With MACE-MPA-0+D3(BJ) (machine-learned potential), we obtain for monoclinic HfPtSSe<sub>3</sub> (Pm) a volume of 22 Å³ per atom.